- ferroelectric orthorhombic HfO2, hafnium–oxygen divacancy (V_Hf–V_O), charge -1, spin 1/2, on the O site with 3 Hf at a mean 2.10 Å, about C1 symmetry, nucleus: Hf with 7 O at 2.08 to 2.23 Å, 2.08 Å from the atom with the most spin: DD-PBE0 on HSE06 geometries (remark: this charge is never the stable one; the electron may be partly the host's own; the isotropic part lacks core polarization) ¹⁷⁷Hf isotropic hyperfine parameter a_iso -16.5 MHz, dipolar ¹⁷⁷Hf hyperfine coupling constant T (A∥ = a_iso + 2T) -0.84 MHz